{"compound": "magnesium copper fluoride (MgCuF₄)", "space_group": "Cmmm, orthorhombic", "method": "SevenNet-l3i5 (machine-learned potential)", "V/N [Å³/atom]": 11.5}
{"compound": "CHf₄N₃", "space_group": "C2/m, monoclinic", "system": "C2/m ordering, 38% unlike pairs", "method": "SCAN", "remark": "doubtful: it includes the strain energy of another functional's geometry", "total energy with respect to the C2/m configuration with 46% unlike-atom pairs [meV per atom]": 8.048}
{"compound": "AsNbSi", "space_group": "P4/nmm, tetragonal", "method": "PBE", "remark": "without LO-TO splitting", "highest optical phonon frequency at Γ [cm^-1]": 405}
{"compound": "magnesium cadmium zinc selenide (Mg₃CdZn₂Se₆)", "space_group": "P3m1, trigonal", "system": "constrained to the Mg₃CdZn₂S₆ lattice", "method": "r2SCAN", "effective mass of electrons [m0]": 0.18}
{"compound": "tungsten rhenium sulfide (WReS₄)", "system": "nanosheet, uniaxial strain of +1% in the sheet plane, transverse to the shortest primitive vector", "method": "r2SCAN", "E_vac − E_F [eV]": 4.49}
{"compound": "gallium aluminum nitride (Ga₂AlN₃)", "space_group": "P3m1, trigonal", "system": "biaxial ε_∥ = +3%, (0001) plane", "method": "PBE", "hole effective mass m_h* harmonically averaged over directions [m0]": 0.437, "energy relative to the unstrained structure [meV per atom]": 25.44, "direction-averaged in-plane stress σ_ip (positive for tension) [GPa]": 11.52}
{"compound": "BAl7N8", "space_group": "Pm", "method": "PBE", "density [g/cm3]": 3.220, "⟨d_NN⟩ [Å]": 1.814, "unit-cell parameter a [Å]": 5.318, "lattice parameter b [Å]": 3.076, "lattice constant c [Å]": 9.830, "β (conventional cell) [°]": 90.35}
{"compound": "Fe₆AuSn₄ intermetallic", "space_group": "R3̄m, rhombohedral", "method": "WC", "remark": "doubtful: it includes the strain energy of another functional's geometry", "ΔH_f [eV/atom]": 0.11}